DFT results

1. Cd3Zn2Se2Te3 (100) (Imm2), 6.5 Å film: HSE12s E_vac − E_CBM 3.62 eV
2. Li2H4O2BrI (Pmm2), nitrogen atom occupying an oxygen lattice site (site 1 of 2), 1 in 8: DFT-HSE06 (remark: doubtful: it includes the strain energy of another functional's geometry) ΔE_sub 4.49 eV
3. Li3VS3Se (R3m): DFT-r2SCAN onset of the high-absorption region (α ≥ 10/μm) 2.458 eV, reflectance (589 nm) 18.69 %, optical constant n at 589 nm 2.523, optical constant k at λ = 589 nm 0.000, optical constant n at 193 nm 1.355, optical constant k at λ = 193 nm 0.106
4. GeBi4Te7 (P-3m1), silicon atom occupying a tellurium lattice site (site 2 of 4), 1 in 21: SevenNet-l3i5 (machine-learned potential) (remark: doubtful: it includes the strain energy of another functional's geometry) ΔE_sub 2.06 eV
5. Ti6CN2O3 (C2/m), (100) surface, 6.4 Å film: r2SCAN+D3(BJ)-ATM surface formation energy 1.74 J/m2
6. Y4Ag (I4/mmm): OFR2 (remark: doubtful: it includes the strain energy of another functional's geometry) formation enthalpy -0.08 eV per atom
7. InNiO3 (001) (Pnma), 5.1 Å film: DFT-r2SCAN maximum site-projected spin moment 0.866 μ_B
8. Rb3CrO8 (I-42m), molybdenum atom occupying a chromium lattice site, 1 in 4: DFT-HSE06 ΔE_sub -0.91 eV